According to DFT (r2SCAN), Zn6MgS6Se (R3m) has a calculated density of 3.992 g/cm³, a ⟨d_NN⟩ of 2.344 Å, an a of 3.863 Å, a unit-cell parameter c of 66.42 Å and a mean bond length between the Mg site and its 4 nearest neighbours of 2.444 Å.
According to SevenNet-l3i5 (machine-learned potential), Zr6FeIn2 (P-62m) has a heat of formation of -0.25 eV/atom.